Calculated properties

Formula & Space group & Theory & States at the Fermi level [per eV per atom] \\
\hline
epsilon-FeSi & P213 & DFT-r2SCAN & 0.33 \\
AuBiSb2 & C2/m & r²SCAN+rVV10 & 0.40 \\
Ti3Mn2Al3 & Immm & DFT-r2SCAN & 0.60 \\
Ba3Zn2Sb2As2 & C2/m & r²SCAN+rVV10 & 0.085 \\
CrPd & Pnma & DFT-r2SCAN & 0.97 \\
Ag4ZnIn & C2/m & DFT-r2SCAN & 0.22 \\
La7Pd5In6Ge3 & P-6 & DFT-r2SCAN & 0.55 \\
GeIrO4 & Cmmm & DFT-r2SCAN & 0.24 \\
Ba2PtAuZn & P21/m & DFT-r2SCAN & 0.63 \\
BaIr2Ge2 & Fddd & DFT-r2SCAN & 0.41 \\
YFeSi3 & I4mm & DFT-r2SCAN & 0.38 \\
SrMgZn17 & R3m & DFT-r2SCAN & 0.29 \\
Mg2RhIn2 & Ibam & DFT-r2SCAN & 0.48 \\
Sc4NiRu & P4/mmm & DFT-r2SCAN & 0.47 \\
NbMnB & Pmma & DFT-r2SCAN & 0.53 \\
Hf2Cu4ZnAl & P-3m1 & DFT-r2SCAN & 0.35 \\
BaCeSn2S6 & Pmc21 & DFT-r2SCAN & 0.12 \\
Mg3Au2Ga & Immm & DFT-r2SCAN & 0.30 \\
Y2ZnGa9 & P4/mmm & DFT-r2SCAN & 0.30 \\
AgPdSnSe4 & Imma & DFT-r2SCAN & 0.34 \\
NdRu4B4 & I41/acd & DFT-r2SCAN & 0.76 \\
CaLaZnGe & F-43m & DFT-r2SCAN & 0.73 \\
CaNi4Au8 & I4/mmm & DFT-r2SCAN & 0.58 \\
Ca2GaAl2 & C2/m & DFT-r2SCAN & 0.36 \\